Calculated properties

1. NH2 on Te's site in free-standing monolayer 2H-MoTe2: r2SCAN+rVV10 (remark: such values missed their lab check) charge-state transition level (+/0) referenced to the VBM 0.66 eV, charge-state transition level (+/0) under the CBM 0.52 eV, ε(+1/0) vs. vacuum -4.42 eV